First-principles data

GGA-PBE predicts that orthorhombic AsIn4N3 (space group No. 38) (+2% biaxial strain in the (010) plane) has a density of states within about 0.2 eV of the Fermi level of 0.122 states/eV per atom, an energy relative to the unstrained cell of 6.900 meV/atom and a mean in-plane stress, positive in tension of 2.969 GPa.

GGA-PBEsol gives tetragonal NbRh (space group No. 123) (remark: doubtful: it includes the strain energy of another functional's geometry) a formation energy of -0.42 eV per atom.

LDA gives Mo2Ni3P (space group P63/mmc) a density of states within about 0.4 eV of the Fermi level of 0.846 states/eV per atom.

MACE-MPA-0 (machine-learned potential) predicts that trigonal Ir2Rh (space group No. 164) has a volume of 14.3 Å³ per atom.

PET-OMat-S (machine-learned potential) predicts that orthorhombic NbO4V (space group No. 65) has an energy relative to the Pc structure of 15.65 meV/atom.

MACE-MPA-0 (machine-learned potential) predicts that ScCu3In2O6 (space group C2/m) (-1.5% uniaxial strain along [100]) has a volume of 13.9 Å³ per atom.

EAM (force field) gives orthorhombic Cu5Fe3 (space group No. 25) (remark: without LO-TO splitting) a highest zone-center phonon of 279 cm⁻¹.

optB88-vdW gives CsCl-type MgPd (space group Pm-3m) a calculated band gap of 0.00 eV.

GGA-PBEsol gives monoclinic CoCuNi (space group No. 8) (-2% uniaxial strain along [010]) a longest distance from Co to its first shell of neighbours of 2.524 Å and a mean transverse strain of 0.651 %.

PBEsol0 predicts that trigonal CdNSbSi (space group No. 156) has a calculated smallest direct gap of 0.848 eV.

GGA-PBE predicts that monoclinic Ge2SSnTe2 (space group No. 8) (-1% uniaxial strain along [010]) has a volume of 27.6 Å³ per atom.

LDA gives tetragonal Al2Ru (space group No. 139) (at 20 GPa) (remark: without LO-TO splitting) a highest zone-center phonon of 507 cm⁻¹.

GGA-PBE predicts that orthorhombic GaN2Sc (space group No. 26) has an electron effective mass of 0.32 electron masses.

PBE+D3 predicts that tetragonal Cl2CuF2Sb (space group No. 99) has a density of states within about 0.2 eV of the Fermi level of 0.119 states/eV per atom.

GGA-PBE predicts that CoNiSnSi (space group P4mm) (-1.5% biaxial strain in the (001) plane, other dimensions held) has a mean Fermi velocity of 3.223 10⁵ m/s.

HSE06@PBE predicts that an ultrathin sheet of germanium(II) selenide (+1.6% uniaxial strain along a shortest lattice vector) has an ionization energy of 4.51 eV.